Calculated properties

## indium silicon tin oxide glass (In₀.₅₃Si₀.₂₄Sn₀.₂₃O₁.₇₃₅)
r²SCAN with HSE06's shift results
remark: a learned potential made the glass
refractive index at a wavelength of 633 nm: 1.932

## aluminum zirconium magnesium oxide glass (Al₀.₆₂Zr₀.₂₄Mg₀.₁₄O₁.₅₅)
r²SCAN+rVV10 results
remark: a learned potential made the glass
volumetric mass density: 3.805 g/cm3
elastic modulus: 141 GPa
mean cation coordination number: 4.96
mean nearest-neighbour bond distance: 1.929 Å
energy of formation: -3.31 eV per atom

## aluminum silicon phosphorus oxide glass (Al₀.₆₄Si₀.₃₁P₀.₀₅O₁.₇₀₅)
r²SCAN with HSE06's shift results
remark: a learned potential made the glass
calculated Eg (Tauc): 6.17 eV
refractive index at a wavelength of 633 nm: 1.582

## Hf₃₅.₄Al₂.₇O₃₆.₆N₂₅.₄ glass
DFT-r2SCAN results
remark: a learned potential made the glass
total dielectric constant (electronic + ionic): 23.3